Calculated properties

Formula & Space group & Functional & Result & measured \\
\hline
cubic TaZn$_{3}$ & Pm$\bar{3}$m & PET-OMAD-S (machine-learned potential) & shear modulus (Hill average) 74.30 GPa; Young's modulus (Hill average) 186.6 GPa; elastic constant C11 202.6 GPa; elastic constant C12 89.74 GPa; elastic constant C44 89.30 GPa; Poisson's ratio (Hill average) 0.256 & - \\
tetragonal ClMgN$_{3}$Zr$_{2}$ & P4/mmm & PET-OMAD-S (machine-learned potential) & shear modulus (Hill average) 93.13 GPa; Young's modulus (Hill average) 234.2 GPa; elastic constant C11 380.9 GPa; elastic constant C12 80.61 GPa; elastic constant C13 33.42 GPa; elastic constant C33 393.2 GPa & - \\
Ca3Hf3Si2C2 & P-4m2 & PET-MAD-S 1.6 (machine-learned potential) & shear modulus (Hill average) 68.36 GPa; Young's modulus (Hill average) 166.1 GPa; elastic constant C11 205.8 GPa; elastic constant C12 44.52 GPa; elastic constant C13 40.53 GPa; elastic constant C33 211.6 GPa & - \\
copper (Cu) & - & PET-OMat-S (machine-learned potential) & shear modulus (Hill average) 48.92 GPa; Young's modulus (Hill average) 131.9 GPa; elastic constant C11 177.8 GPa; elastic constant C12 128.9 GPa; elastic constant C44 77.51 GPa; Poisson's ratio (Hill average) 0.349 & shear modulus 46.4 GPa (fcc), Young's modulus 120 GPa (fcc), C11 168.4 GPa (fcc), C12 122.5 GPa (fcc), C44 75 GPa (from elastic measurements), Poisson's ratio 0.34 (isotropic) \\
MnFe2CoNi8 & Pmm2 & PET-OMat-S (machine-learned potential) & shear modulus (Hill average) 91.68 GPa; Young's modulus (Hill average) 233.2 GPa & - \\
monoclinic Co$_{3}$Ir$_{3}$MoTa & Pm & MACE-MPA-0 (machine-learned potential) & shear modulus (Hill average) 134.7 GPa; Young's modulus (Hill average) 349.0 GPa & - \\
hexagonal Ge$_{3}$Sb$_{4}$ & P6$_{3}$/m & PET-OMAD-S (machine-learned potential) & shear modulus (Hill average) 9.96 GPa; Young's modulus (Hill average) 26.82 GPa; elastic constant C11 36.75 GPa; elastic constant C12 20.89 GPa; elastic constant C13 25.82 GPa; elastic constant C33 51.15 GPa & - \\
antiperovskite NTi$_{3}$Tl & - & PET-OMat-S (machine-learned potential) & shear modulus (Hill average) 36.90 GPa; Young's modulus (Hill average) 101.6 GPa; elastic constant C11 187.4 GPa; elastic constant C12 111.9 GPa; elastic constant C44 36.35 GPa; Poisson's ratio (Hill average) 0.377 & - \\
cubic stannic sulfide (SnS$_{2}$) & Fd$\bar{3}$m & r²SCAN & shear modulus (Hill average) 26.66 GPa; Young's modulus (Hill average) 66.90 GPa; elastic constant C11 71.88 GPa; elastic constant C12 32.32 GPa; elastic constant C44 32.55 GPa & - \\
FePd & P63/mmc & EAM (force field) & shear modulus (Hill average) 46.59 GPa; Young's modulus (Hill average) 127.4 GPa; elastic constant C11 250.4 GPa; elastic constant C12 157.3 GPa; elastic constant C13 102.4 GPa; elastic constant C33 229.2 GPa & - \\
tetragonal ordered LiTa$_{0.5}$Nb$_{0.5}$O$_{3}$ & P4/m & PET-OMAD-S (machine-learned potential) & shear modulus (Hill average) 97.71 GPa; Young's modulus (Hill average) 240.8 GPa; elastic constant C11 240.1 GPa; elastic constant C12 112.1 GPa; elastic constant C13 46.35 GPa; elastic constant C33 488.4 GPa & - \\
Mn6AlGaC2 & P4/mmm & SevenNet-0 (machine-learned potential) & shear modulus (Hill average) 39.87 GPa; Young's modulus (Hill average) 109.7 GPa; elastic constant C11 247.2 GPa; elastic constant C12 97.81 GPa; elastic constant C13 97.01 GPa; elastic constant C33 247.2 GPa & - \\